Computed values

| Crystal | System | Theory | Remark | Si 2p core-electron binding energy shift (ΔCEBE), with the average inside the silicon set to zero [eV] |
|---|---|---|---|---|
| SiO2-covered Si(001) (model #4) | Si atom (bonded to 1 O at 1.67 Å and 3 Si at 2.31 to 2.40 Å; 2.0 Å into the Si from the interface) in a stack | HSE06 ΔSCF | atoms' shifts narrowly missed their lab check; one small model of the interface; the frozen core made Si's shifts 12% too large in test molecules | 0.81 |